First-principles data

Compound, Case, Functional, Remark, Result
pristine platinum (111) surface, "one impact of a neutral 4 eV Xe atom, incident at 45° from the normal, on a line that passes 1.37 Å from Pt at the top and 0.74 Å from Pt at the top, slab at 0 K, at the moment of the greatest force on the projectile", r²SCAN molecular dynamics, "one trajectory, not a mean", "force on the projectile 7.4 eV/Å; distance from the projectile to the nearest Pt atom 2.27 Å; depth of the projectile (below the host's highest atom, negative above it) -2.14 Å; kinetic energy of the projectile 2.05 eV"
clean Si(100) surface with the p(2×2) buckled-dimer reconstruction, "one impact of a neutral 50 eV Ar atom, incident at 75° from the normal, on a line that passes 0.90 Å from Si at the top and 1.96 Å from Si 0.7 Å below the top, slab at 0 K, at the moment of the greatest force on the projectile", r²SCAN molecular dynamics, "one trajectory, not a mean", "force on the projectile 29.6 eV/Å; distance from the projectile to the nearest Si atom 1.58 Å; depth of the projectile (below the host's highest atom, negative above it) -1.25 Å; kinetic energy of the projectile 37.75 eV"